Computed values

When the Y-vacancy pair (YHf–VO) in polar orthorhombic hafnium oxide in Pca21, No. 29 (charge +2, spin 1/2, on the O site with 3 Hf at a mean 2.10 Å, about C1 symmetry, nucleus: Hf with 7 O at 2.05 to 2.21 Å, 2.13 Å from the atom with the most spin) is calculated with PBEsol on HSE06 geometries (remark: the electron may be partly the host's own; the isotropic part lacks core polarization), the isotropic hyperfine coupling constant of ¹⁷⁷Hf is -17.1 MHz and the ¹⁷⁷Hf dipolar HFC A_dip (A∥ = A_iso + 2A_dip) is 0.42 MHz.